Computed values

Formula  Symmetry  Case  Functional  Enthalpy of formation [eV atom⁻¹]
lithium silver nickel oxide (LiAg6Ni4O12)  P2/m  -  r²SCAN  -0.70
MnSb2Se4  R-3m  -  r2SCAN+rVV10  -0.45
Cu3PdO4  Cmmm  -  r2SCAN+U  -0.78
InAg2SbO6  P-1  -  r2SCAN+rVV10  -1.12
bismuth niobate  Cmcm  -  r2SCAN+rVV10  -2.32
Rb5S4F  I4/mcm  -  r2SCAN+rVV10  -1.43
lithium niobium oxide (Li4NbO5)  P-1  -  HSE06  -2.18
copper palladium oxide (CuPdO2)  I4_1/amd  -  r2SCAN+U  -0.74
zinc chromium fluoride (ZnCrF4)  P2_1/c  -  r2SCAN+U  -2.64
copper titanium oxide (CuTi3O6)  Pmma  without spin polarization  r2SCAN+U  -2.93
NbAuSbTe4  C2/m  -  r2SCAN+rVV10  -0.25
indium gallium germanide (InGa2Ge3)  Cm  -  r²SCAN  0.04